Simulation summary

GaRhSe3, sheet
functional: PBEsol
E_vac − E_VBM: 5.51 eV

Ga4InN2As3 (#160), (11-20) slab, 3.7 Å film
functional: N12
E_vac − E_VBM: 5.14 eV

CsAlTe2 (I4/mcm), (100) surface, 13.5 Å film
functional: HSE06
E_vac − E_VBM: 5.72 eV

InSrBF6 (#1), sheet, 2 layers
functional: TM
remark: doubtful
E_vac − E_VBM: 7.02 eV

TaMg2N3 (#15), (110) slab, 5.0 Å film
functional: HSE06
E_vac − E_VBM: 5.04 eV

KNa2CrO4 (I-42m), (100) surface, 8.6 Å film
functional: HISS
E_vac − E_VBM: 6.44 eV

BaAg2SiSe2Te2 (Fmm2), (110) surface, 3.6 Å film
functional: rMS-RPBEl
E_vac − E_VBM: 5.20 eV

In5NAs3Sb (R3m), (11-20) surface, 4.2 Å film
functional: HSE06
E_vac − E_VBM: 5.63 eV

LaFI2, sheet
functional: PBEsol
E_vac − E_VBM: 6.41 eV

BaCdOS, (11-20) film, about 8 Å thick (on the ordered crystal's own axes), with Ca for the outermost Ba
functional: PBEsol
E_vac − E_VBM: 5.42 eV

V2Ga2O7 (#12), (010) slab, 12.8 Å film
functional: HSE06
remark: doubtful
E_vac − E_VBM: 6.34 eV

Hf2SSe3 (Pmn21), sheet, 2 layers
functional: mTASK
remark: doubtful
E_vac − E_VBM: 5.97 eV

Sn2BaTe3 (#164), (10-10) slab, 15.9 Å film
functional: PBEsol
E_vac − E_VBM: 4.51 eV

AlWN2 (#156), (11-20) slab, 6.0 Å film
functional: PBEsol
E_vac − E_VBM: 3.94 eV

AcFBrI, sheet
functional: HISS
remark: doubtful
E_vac − E_VBM: 7.73 eV

AgH3NBr (P21/m), (010) surface, 8.9 Å film
functional: rev-vdW-DF2
E_vac − E_VBM: 5.36 eV

HgTlCl, (100) film, about 9 Å thick (on the ordered crystal's own axes), with I for the outermost Cl
functional: LDA
E_vac − E_VBM: 5.40 eV

In4TeSe2S, sheet
functional: GAM
remark: doubtful
E_vac − E_VBM: 5.79 eV

Na3H2I, (100) film, about 9 Å thick (on the ordered crystal's own axes)
functional: r²SCAN
E_vac − E_VBM: 5.01 eV

In3ScY2Se6 (#12), (010) slab, 18.0 Å film
functional: r2SCAN+rVV10
E_vac − E_VBM: 3.88 eV

CdRb2F2Cl2, (100) film, about 9 Å thick (on the ordered crystal's own axes), with Cu for the outermost Cd
functional: r²SCAN
E_vac − E_VBM: 5.64 eV

WZnN2 (#194), (11-20) slab, 5.8 Å film
functional: r2SCAN+SOC
E_vac − E_VBM: 3.88 eV

CuScOS (#166), (11-20) slab, 9.0 Å film
functional: HSE06
E_vac − E_VBM: 5.58 eV

GeSi5 (#13), (001) slab, 12.3 Å film, hydrogen-capped
functional: HISS
remark: doubtful: the cells may differ in a second way, such as a distortion that only some of them made, so their differences needn't come from the stated change
E_vac − E_VBM: 5.59 eV

BiAsS3 (#62), (001) slab, 13.0 Å film
functional: r²SCAN
E_vac − E_VBM: 5.69 eV

Ca6SeTe5 (#12), (010) slab, 6.6 Å film
functional: r²SCAN
E_vac − E_VBM: 4.23 eV

orthorhombic GaLuO3, (100) slab, 8.3 Å film
functional: HSE06
E_vac − E_VBM: 7.17 eV

AuNa2RbO2 (#58), (010) slab, 10.1 Å film
functional: PBEsol
E_vac − E_VBM: 2.42 eV

Sb6S3Se2Te4 (#8), sheet, 1 layer
functional: vdW-DF3-opt1
remark: doubtful
E_vac − E_VBM: 5.21 eV

Sn4TiS5Se5 (#8), sheet, 2 layers
functional: HSE06+D3(BJ)
remark: doubtful
E_vac − E_VBM: 6.44 eV

Mg2MnCl6, neutral Cl vacancy (next to 1 Mg and 2 Mn) in a sheet, 27-atom cell
functional: HISS
E_vac − E_VBM: 5.32 eV

CdPb5S6 (#164), (10-10) slab, 3.6 Å film
functional: PBEsol
E_vac − E_VBM: 4.55 eV